Simulation summary

At the DFT (r2SCAN) level, orthorhombic Al₂In₂P₂AsSb [Pmm2] (remark: doubtful: it includes the strain energy of another functional's geometry) shows a mixing enthalpy with respect to Pmm2 In₄P₂AsSb and Pmm2 Al₄P₂AsSb of 13.78 meV atom⁻¹.